{"formula": "Pt3TeSSe4", "sg": "#143", "xc": "rMS-RPBEl", "density of states within about 0.4 eV of the Fermi level [states/eV per atom]": 0.241}
{"formula": "Bi2CaLi2Na2", "sg": "#166", "case": "(11-20) facet, t_film = 12.3 Å", "xc": "HSE12", "ionization potential [eV]": 4.09}
{"formula": "Ga3In5Se4S4", "sg": "#156", "case": "neutral V_{Ga} center (site 2 of 3), 48 atoms per supercell", "xc": "HSE06+D3(BJ)", "calculated widest gap near the Fermi level [eV]": 0.248, "calculated gap between filled and empty levels [eV]": 0.000, "net spin moment of the cell [μB]": 1, "largest spin moment on one atom [μB]": 0.108}
{"formula": "ZrFe6Ge4", "sg": "#166", "xc": "DFT (PBEsol)", "remark": "not the ground state", "density of states within about 0.4 eV of the Fermi level [states/eV per atom]": 1.064, "spin polarisation near the Fermi level [%]": -35.01, "shear modulus (Hill average) [GPa]": 73.21, "Young's modulus (Hill average) [GPa]": 191.2, "elastic constant C11 [GPa]": 307.9, "elastic constant C12 [GPa]": 132.5}
{"formula": "Hf3S3Se2Te", "sg": "#146", "case": "2D sheet, 1L nanosheet", "xc": "HSE06+D3", "calculated smallest direct gap [eV]": 2.061}
{"formula": "Fe5AgGe2", "sg": "P-4m2", "case": "middle pair", "xc": "r2SCAN meta-GGA", "shortest distance between the two Ag atoms [Å]": 3.971}
{"formula": "BiCa4Te2I", "sg": "#139", "xc": "vdW-DF2", "remark": "doubtful: it includes the strain energy of another functional's geometry", "formation energy [eV/atom]": -1.53}
{"formula": "Ga2Cu3Au6", "sg": "#2", "case": "(100) facet, t_film = 4.6 Å", "xc": "HSE06 hybrid DFT", "remark": "doubtful", "work function [eV]": 4.65}
{"formula": "Al4Pd2LaSi", "sg": "#129", "xc": "r2SCAN meta-GGA", "density of states within about 0.4 eV of the Fermi level [states/eV per atom]": 0.333}
{"formula": "Ta2O5", "sg": "#59", "case": "Rh_{Ta} center, 12.5% Rh doping", "xc": "r2SCAN meta-GGA", "lattice constant a [Å]": 3.854, "lattice constant b [Å]": 12.87, "lattice constant c [Å]": 3.870, "mean distance from the doped site to its 6 nearest neighbours [Å]": 1.949, "change in volume per atom [%]": -0.736}
{"formula": "AgCrO3F", "sg": "C2/m", "xc": "r2SCAN+D3(BJ)", "remark": "doubtful", "electron effective mass [m_e]": 2.68}
{"formula": "AuCs5O2Se", "sg": "#123", "case": "Pt_{Au} center, 1/4 substitution", "xc": "r2SCAN meta-GGA", "lattice constant a [Å]": 5.895, "lattice constant c [Å]": 9.684, "mean distance from the doped site to its 2 nearest neighbours [Å]": 1.936, "change in volume per atom [%]": -0.301}
{"formula": "Cu6InO8Cl", "sg": "Fm-3m", "case": "neutral In interstitial, 32-atom cell", "xc": "DFT (PBEsol)", "density of states within about 0.4 eV of the Fermi level [states/eV per atom]": 0.395}
{"formula": "LaZnSi", "sg": "P63/mmc", "xc": "r2SCAN meta-GGA", "density of states within about 0.4 eV of the Fermi level [states/eV per atom]": 0.567}
{"formula": "trirutile-type Ta2MgO6", "case": "Ge_{Mg} center, 1/4 substitution", "xc": "r2SCAN meta-GGA", "substitution energy [eV]": 5.42}
{"formula": "ZrTi5", "sg": "P-62m", "case": "(10-10) surface, 17.7 Å film", "xc": "DFT-LDA", "remark": "doubtful: it includes the strain energy of another functional's geometry", "surface energy [J/m2]": 2.25}
{"formula": "Mo2Si3C5", "sg": "#44", "case": "(010) facet, t_film = 15.3 Å", "xc": "r2SCAN+SOC", "density of states within about 0.2 eV of the Fermi level [states/eV per atom]": 0.482}
{"formula": "CsCl-type RuSi", "case": "Cu_{Si} center, 1/16 substitution", "xc": "HSE06 hybrid DFT", "density of states within about 0.4 eV of the Fermi level [states/eV per atom]": 0.159}
{"formula": "Al3Sc2Ge2", "case": "(100) surface slab, about 10 Å thick, orientation given in the ordered crystal's axes, with gallium in place of the outermost aluminum", "xc": "DFT (PBEsol)", "work function [eV]": 4.07}
{"formula": "Mo2NbSe4Te2", "case": "W_{Mo} center (next to 6 Se) in a sheet, 1/6 substitution", "xc": "DFT (PBEsol)", "remark": "doubtful: the cells may differ in a second way, such as a distortion that only some of them made, so their differences needn't come from the stated change", "density of states within about 0.4 eV of the Fermi level [states/eV per atom]": 0.458}
{"formula": "Zr3ScY2N6", "sg": "#12", "case": "(010) facet, t_film = 4.9 Å", "xc": "DFT-LDA", "remark": "doubtful: it includes the strain energy of another functional's geometry", "surface energy [J/m2]": 2.93}
{"formula": "BiSr2I", "case": "(11-20) surface slab, about 10 Å thick, orientation given in the ordered crystal's axes, with phosphorus in place of the outermost bismuth", "xc": "HSE06 hybrid DFT", "calculated smallest direct gap [eV]": 1.615}
{"formula": "Co6Pd", "sg": "I4/mmm", "case": "(100) surface, 3.8 Å film", "xc": "DFT (PBEsol)", "magnetic moment [μB/atom]": 1.63}
{"formula": "Sc4Cu4Al4InSn3", "sg": "Immm", "xc": "MACE-MPA-0 (machine-learned potential)", "formation energy [eV/atom]": -0.32}